Calculated properties

crystal & case & theory & remark & energy change on moving the solute from a substitutional site in bulk Al3Sc to the most stable segregation site [eV] \\
\hline
Ta replacing Al at the Σ11(113)[1-10] symmetric tilt GB of L1_2-Al3Sc & areal solute density 1/1.11 nm⁻² & PBEsol & not checked against measurements & -0.30 \\